First-principles data

NH adsorbed on the amorphous HfO2 surface carrying 6.7 OH per square nanometre, non-dissociative adsorption, θ = 0.84 nm⁻²
functional: r²SCAN+rVV10
remark: one small patch, and a learned potential made the glass; a bond of the surface opens
shortest N-Hf bond length between adsorbate and surface: 2.21 Å
shortest N-O bond length between adsorbate and surface: 1.45 Å
largest Δr(N–H) upon adsorption: -0.024 Å